C_N in a stack of (010)-oriented m-HfO2 between (001)-oriented TiN electrodes with an O excess of 7.5 nm⁻², at interface 1, in the electrode monolayer next to the oxide, with 5 Ti–defect bonds, 9.4×10¹³ cm⁻² by DFT-HSE06 (remark: one site in one model) => Bader effective charge of the C atom (negative = electrons gained) -1.70 e